Computed values

tetragonal spinel CoMn2O4 / r2SCAN+U+rVV10 (remark: the magnetic order is undecided) / magnetization M 0.00 Bohr magnetons per atom; vs lab value: CoMn2O4 (spinel): saturation moment per atom 0.014 μB (4 K)
orthorhombic BaCoO2 (Cmce, no. 64) / r²SCAN / magnetization M 0.00 Bohr magnetons per atom
hexagonal HgF2 (P-6m2, no. 187) / r²SCAN / magnetization M 0.00 Bohr magnetons per atom
KGdS2 (R-3m) / GGA-PBE / magnetization M 0.00 Bohr magnetons per atom
hexagonal Sr3H5 (P63/mcm, no. 193) / r²SCAN / magnetization M 0.11 Bohr magnetons per atom
orthorhombic SrLaScO4 (Cmc21, no. 36) / r²SCAN / magnetization M 0.00 Bohr magnetons per atom
hexagonal Zr4Re5Tc3 (P-6m2, no. 187) / r²SCAN / magnetization M 0.00 Bohr magnetons per atom
In2SnTe2 (R-3m) / r2SCAN+rVV10 / magnetization M 0.00 Bohr magnetons per atom
hexagonal NaCu3S3 (P-6m2, no. 187) / r²SCAN (remark: the magnetic order is undecided) / magnetization M 0.13 Bohr magnetons per atom
SrSn2Cl6 (P31m) / optB86b-vdW / magnetization M 0.00 Bohr magnetons per atom
CsPdF4 (Imma) / r²SCAN / magnetization M 0.00 Bohr magnetons per atom
orthorhombic CuNbS3 (Pnma, no. 62) / r2SCAN+rVV10 / magnetization M 0.00 Bohr magnetons per atom
tetragonal BiCoO3 (P4mm, no. 99) / r2SCAN+rVV10 / magnetization M 0.00 Bohr magnetons per atom
cubic MnB (Pm-3m, no. 221) / GGA-PBE / magnetization M 0.49 Bohr magnetons per atom; vs lab value: MnB (Pnma): saturation moment per atom 0.96 μB (extrapolated to 0 K)
monoclinic Rb2TlGaTe4 (C2/c, no. 15) / r²SCAN / magnetization M 0.00 Bohr magnetons per atom
rhombohedral Na3Ag2Au7 (R-3m, no. 166) / r²SCAN / magnetization M 0.00 Bohr magnetons per atom
hexagonal BaPt3Au2 (P6/mmm, no. 191) / r²SCAN / magnetization M 0.00 Bohr magnetons per atom
cubic NaZnAs (F-43m, no. 216) / r2SCAN+rVV10 / magnetization M 0.00 Bohr magnetons per atom
ArAs2 (P-3m1) / r2SCAN+rVV10 / magnetization M 0.00 Bohr magnetons per atom
ThMnGe (P4/nmm) / r²SCAN / magnetization M 0.00 Bohr magnetons per atom
cubic LaIrGe (P213, no. 198) / GGA-PBE / magnetization M 0.00 Bohr magnetons per atom
GeH4 (I4/mmm) / r2SCAN+rVV10 / magnetization M 0.00 Bohr magnetons per atom
KAgSe (P4/nmm) / r2SCAN+rVV10 / magnetization M 0.00 Bohr magnetons per atom
cubic CsAu2Sb (Fd-3m, no. 227) / r²SCAN / magnetization M 0.00 Bohr magnetons per atom
rhombohedral ScCrN2 (R-3m, no. 166) / r²SCAN / magnetization M 0.00 Bohr magnetons per atom
BaCo2O4 (P21/m) / HSE / magnetization M 0.00 Bohr magnetons per atom
triclinic Mn3Cl5F (P-1, no. 2) / r2SCAN+U+rVV10 / magnetization M 1.11 Bohr magnetons per atom
rhombohedral Li2Be(CO3)2 (R3, no. 146) / r²SCAN / magnetization M 0.00 Bohr magnetons per atom
cubic Ni3O4 (Fd-3m, no. 227) / GGA-PBE / magnetization M 0.00 Bohr magnetons per atom
O3-NaTiO2 (R-3m) / r2SCAN+U+rVV10 / magnetization M 0.00 Bohr magnetons per atom
Sr2NiPoO6 (Fm-3m) / r2SCAN+U / magnetization M 0.00 Bohr magnetons per atom
tetragonal MgHf2Rh5B2 (P4/mbm, no. 127) / GGA-PBE / magnetization M 0.00 Bohr magnetons per atom